| Compound | System | Theory | Remark | Result |
|---|---|---|---|---|
| In2O3 with an amorphous structure | In atom (with a share of the trapped electrons; neighbours O at 2.08, 2.12, 2.31 and 2.39 Å; nearest metal In at 2.80 Å; 1.97 Å from the defect) at an O vacancy (charge 0; the missing O was bonded to 4 In; nearest metals In at 1.8 Å, In at 2.0 Å, In at 2.6 Å, In at 3.0 Å and In at 3.7 Å) | LAK on r²SCAN geometries | such values missed their lab check, which had only other elements; a learned potential made the glass; it may ionize in a larger cell | nuclear quadrupole interaction constant C_Q(¹¹⁵In) 298 MHz; EFG asymmetry parameter η 0.42 |
| ZnO | phosphorus atom occupying an oxygen lattice site, charge -1, atom: O with 4 Zn at 1.95 to 2.00 Å, 3.4 Å from the defect | DFT (r2SCAN) | - | ground-state Bader charge of O -1.28 e; O Bader charge variation ΔQ with respect to the perfect lattice -0.01 e |
| reaction Ir(cod)* → Ir* + cod* on Ir(211) | cod: 1,5-cyclooctadiene | rev-vdW-DF2 | this method puts whole depositions too far uphill | reaction energy for separately adsorbed reactants and products 0.15 eV |
| short-circuited Ru(0001)/Hf0.5Zr0.5O2(111)/Ru(0001) capacitor with a polar Pca2_1 film | cation-ordered monodomain film of 6 cation layers, hcp Ru strained to the film lattice, sharp interfaces, P relative to cubic fluorite, top interface with 1/2 excess N per terminal cation, P toward the bottom electrode | PBEsol on r²SCAN+rVV10 geometries | not checked against measurements; includes any change in the interface's reconstruction | energy relative to the stoichiometric interface (N2 reference at 0 K, uncorrected) -0.46 eV per N added |
| atomic N adsorbed on Ni-terminated δ-Ni2Si(100) (axes b < a < c) | - | optB88-vdW//rev-vdW-DF2 | the same calculation in rev-vdW-DF2 missed its lab check | reaction energy of formation from gaseous NH3 and gaseous H2 0.90 eV |
| bare Ru(0001) | ordered monolayer of the carboxylic acid C12H24O3 (R-COOH → RCOO* + ½ H2, R = 11-hydroxyundecyl) | r²SCAN+rVV10 on rev-vdW-DF2 geometries | not checked against measurements; a small difference, which magnifies errors | ΔE per added molecule (3.97 → 4.54 molecules/nm², ΔE < 0 favorable) -3.0 eV; ΔE per added molecule (4.54 → 5.29 molecules/nm², ΔE < 0 favorable) -1.5 eV |
| loss of one H atom from adsorbed PH2 to the Co(0001) surface, leaving PH* and H* | - | rev-vdW-DF2 | the saddle is mainly another motion than the bond's breaking | dTS(P-H), breaking bond 1.46 Å; magnitude of the imaginary frequency at the transition state in the rigid-slab approximation 164 1/cm; net adsorbate charge at the transition state from Bader analysis -0.15 e; ΔZPE‡ (forward) 0.05 eV |
| bare tungsten(110) | reaction HfI4 → HfI4* (between the inhibitors) at a full inhibitor layer of pyridine (bound by pyridine → C5H4N* + ½ H2; 4.7 per nm²), less one molecule per cell,, 1.48 nm² supercell, gas pressure 10 Pa | transition-state theory on rev-vdW-DF2//r²SCAN+rVV10 | not checked against measurements; from a constrained structure, not a true saddle; the inhibitors move aside, over an unknown barrier; the top may be a constrained point on the way into the layer; with estimated vibrations | log10 of the first-order rate constant for reaction of the adsorbed species, in s⁻¹, at 250 °C 10.2 |